Computed values

compound  symmetry  case  theory  remark  surface formation energy [J/m2]
Ge1 Ni1 Si1 Ti1 (1 0 0)  Pmn2<sub>1</sub>  slab thickness = 5.8 Å  MS1  doubtful: it includes the strain energy of another functional's geometry  1.36
Ni2 Sb1 Zr2 (1 0 1)  P4/mbm  slab thickness = 9.6 Å  DFT-PBEsol  -  1.84
TiAu2Zn2  Cmcm  (010) surface, 8.6 Å film  vdW-DF-cx  doubtful: it includes the strain energy of another functional's geometry  1.72
AlB2-type magnesium diboride (10-11)  -  slab thickness = 10.6 Å  HSEsol  doubtful: it includes the strain energy of another functional's geometry  2.02